DFT results

* Ag₂CdSiTe₄ (space group I-42m): GLLB-SC calculated difference between the direct and fundamental band gaps (GLLB-SC) 0.00 eV
* quaternary Heusler TiFeCoAl: GLLB-SC calculated difference between the direct and fundamental band gaps (GLLB-SC) 0.00 eV
* ordered Mg₀.₂₅Hg₀.₂₅Cd₀.₅Se (space group I-42m): GLLB-SC calculated difference between the direct and fundamental band gaps (GLLB-SC) 0.00 eV
* monoclinic aluminum niobate: GLLB-SC calculated difference between the direct and fundamental band gaps (GLLB-SC) 0.20 eV